Computed values

## Mg impurity in a Σ7 [-111](321) symmetric tilt boundary of BCC Mo, areal solute density 1.08 atoms/nm²
GGA-PBEsol results
remark: the same calculation in r2SCAN missed its lab check
segregation energy at the most stable site, relative to the most stable site in bulk Mo (negative = bound): -0.48 eV